First-principles data

| Formula | Method | Result |
|---|---|---|
| gas-phase reaction TiI4 + CH3CH2OH → Ti(CH3CH2O)I3 + HI | ωB97X-D3(BJ) | internuclear separation of the reacting Ti–I bond in the first reactant 2.49 Å; MBO of the reacting Ti–I bond in reactant 1 1.33; first reactant's Hirshfeld charge on titanium 0.17 e; R_H–O (reacting bond in reactant 2) 0.96 Å; Mayer bond order (MBO) of the reactive H–O bond in the second reactant 0.98 |
| Ti(CH3)Cl3 + SiH2I2 → TiCl3I + SiH2ICH3 (gas-phase ligand exchange) | ωB97X-D3(BJ) | Ti-I distance (new bond, first product) 2.50 Å; Mayer's bond order for the new titanium-iodine bond in the first-listed product 1.30; Hirshfeld stockholder charge on the first product's titanium atom 0.36 e |